{"compound": "Na3H2At", "space_group": "I4/mmm", "method": "DFT-r2SCAN", "mean atoms-in-molecules (AIM) charge on Na [e]": 0.85, "mean atoms-in-molecules (AIM) charge on H [e]": -0.82, "mean atoms-in-molecules (AIM) charge on At [e]": -0.90}
{"compound": "La2TiRh3P4", "space_group": "#115", "method": "DFT-r2SCAN", "mean atoms-in-molecules (AIM) charge on La [e]": 1.57, "mean atoms-in-molecules (AIM) charge on Ti [e]": 1.39, "mean atoms-in-molecules (AIM) charge on Rh [e]": -0.52, "mean atoms-in-molecules (AIM) charge on P [e]": -0.75}
{"compound": "Ba7IrAu3", "space_group": "#8", "method": "DFT-r2SCAN", "mean atoms-in-molecules (AIM) charge on Ba [e]": 0.97, "mean atoms-in-molecules (AIM) charge on Ir [e]": -2.09, "mean atoms-in-molecules (AIM) charge on Au [e]": -1.56}
{"compound": "RbCuTiTe2Se", "space_group": "#11", "method": "r2SCAN+rVV10", "mean atoms-in-molecules (AIM) charge on Rb [e]": 0.79, "mean atoms-in-molecules (AIM) charge on Cu [e]": 0.19, "mean atoms-in-molecules (AIM) charge on Ti [e]": 1.62, "mean atoms-in-molecules (AIM) charge on Te [e]": -0.77, "mean atoms-in-molecules (AIM) charge on Se [e]": -1.06}